DFT results

When one Mg atom on a perfect InSe monolayer without a substrate is calculated with rev-vdW-DF2 on r2SCAN+rVV10 geometries (remark: the same calculation in r2SCAN+rVV10 missed its lab check; may not be converged), the energy relative to the free atom (at the transition state for passing through) is 0.81 eV. When Li adatom on free-standing single-layer 1H-MoS₂ under 2% biaxial tensile strain, with one S vacancy in the top face and one in the bottom face as close as possible is calculated with RPBE on r2SCAN+rVV10 geometries (remark: the same calculation in r2SCAN+rVV10 missed its lab check; the path crosses beside the opening), the energy relative to the free atom (at the transition state for passing through) is 1.78 eV and the energy relative to an adatom on the pristine sheet (at the transition state for passing through) is 3.50 eV.